GGA-PBEsol run on CaSc2Cu3 (P4/mmm) (remark: without LO-TO splitting) finished: highest-frequency Γ mode without LO–TO splitting = 231 cm⁻¹
GGA-PBEsol run on Sr3Ag2Sn2P4 (P-3m1) finished: density = 5.347 g/cm3, mean NN distance = 2.791 Å, a-axis length = 4.589 Å, lattice constant c = 14.31 Å, average Sn-site bond length (4 nearest neighbors) = 2.654 Å